DFT results

Compound	Case	Theory	Remark	d<sub>TS</sub>(H–C) of the bond formed in the reaction [angstrom]	d<sub>TS</sub>(O–H) of the bond cleaved in the reaction [angstrom]	Minimum possible magnitude of the transition state's imaginary frequency [cm-1]	Zero-point correction to the TS energy referenced to the separated reactants [eV]
methylated amorphous SiO<sub>2</sub> as a model for SiOCH, with 2.8 Si–CH<sub>3</sub> nm⁻² and 1.4 OH nm⁻²	reaction O-H* + IMe → O* and (IMe·H)* (IMe = 1,3-dimethylimidazol-2-ylidene), slab cell with a surface area of 1.45 nm²	r2SCAN+rVV10	one patch of a glass that a learned potential made; the slab may have a lower form	1.45	1.14	277	-0.03